Calculations on the Be_Ga–B_Ga center in wurtzite GaN (P6₃mc, hexagonal) (charge 0, spin 1/2, about Cs symmetry, nucleus: Be with 3 N at 1.70 to 1.71 Å, part of the defect, 2.83 Å from the atom with the most spin) with HSE06 yield a principal ⁹Be hyperfine value (smallest in size) of -0.29 MHz, a principal ⁹Be hyperfine value (middle in size) of 1.11 MHz and a principal ⁹Be hyperfine value (largest in size) of 1.17 MHz.